DFT results

Q: What does PBEsol give for TiAg2Al [Fm-3m]?
A: The bulk modulus is 130 GPa.

Task: estimate the M06-SX result for PdMnSeS3 [Cm] (+1.6% axial strain in the [010] direction).
Answer: net magnetic moment 0.50 μB per atom